Computed values

formula & space group & observed & functional & remark & net moment [μB/atom] \\
\hline
Pb1 Ti8 & #139 & - & r2SCAN & the magnetic order is undecided & 0.00 \\
Sb1 Sc3 Te3 & #214 & - & r2SCAN & - & 0.00 \\
Ag2 Ge1 Hg1 S3 Se1 & #8 & - & HSEsol & - & 0.00 \\
Br4 Ge1 Mg1 & #166 & - & HSE06+D3 & - & 0.00 \\
Co1 Ir2 O24 Sr7 Ti6 & #8 & - & r2SCAN & the magnetic order is undecided & 0.03 \\
Bi3 Cl1 O4 & #15 & - & r2SCAN & - & 0.00 \\
Ca2TiWO6 & P21/c & - & r2SCANh & - & 0.00 \\
Mn15 Ni16 Pd1 & #225 & - & r2SCAN & - & 2.25 \\
C2 Nb4 Si1 & #63 & - & r2SCAN & - & 0.00 \\
Pr1 Pt2 & #227 & - & r2SCAN & 4f moments left out & 0.00 \\
Cu7 Si1 Zn4 & #2 & - & r2SCAN & - & 0.00 \\
defect chalcopyrite CdIn2Se4 & I-4 & - & r2SCAN+rVV10 & - & 0.00 \\
Gd3Y5O12 & P1 & - & r2SCAN & the magnetic order is undecided & 0.35 \\
Al4 Au4 Er3 & #71 & - & r2SCAN & 4f moments left out & 0.00 \\
Ba2 Ni3 & #164 & - & rev-vdW-DF2 & - & 0.00 \\
S2 Se1 Tl2 Zr1 & #11 & - & HSE06+D3 & - & 0.00 \\
Hf5N4 & I4/m & - & r2SCAN & - & 0.00 \\
Ru1 Te3 V1 & #11 & - & r2SCAN+rVV10 & - & 0.00 \\
Ag2 Rb2 Se4 Zr1 & #21 & - & r2SCAN+rVV10 & - & 0.00 \\
Ag7 S3 Se1 & #8 & - & r2SCAN & - & 0.00 \\
Ag8 F28 Ga4 Mg3 Mo1 & #6 & - & r2SCAN & - & 0.00 \\
Ac2 Al3 Si1 & #25 & - & r2SCAN & - & 0.00 \\
Ba1 Cu1 Te2 & #14 & - & r2SCAN & - & 0.00 \\
Ba24 Ge1 O40 Si7 & #119 & - & r2SCAN0 & - & 0.00 \\
elpasolite Rb$_{2}$NaSmF$_{6}$ & - & - & r2SCAN & 4f moments left out & 0.00 \\
MgHf2O5 & Cmcm & - & HSE06 & - & 0.00 \\
hexagonal Sc$_{3}$In & - & saturation moment per atom 0.038 μB (approximate) & r2SCAN & - & 0.47 \\
Pb2HgO2F2 & C2/m & - & HSE06+D3 & - & 0.00 \\
Fe6 Ga6 Tb1 & #71 & - & r2SCAN & 4f moments left out & 1.01 \\
As1 Ge1 Y2 & #63 & - & r2SCAN+rVV10 & - & 0.00 \\
Ga3 S6 Sc1 & #146 & - & r2SCAN & - & 0.00 \\
Co1 Se4 V2 & #12 & - & r2SCAN & the magnetic order is undecided & 0.00 \\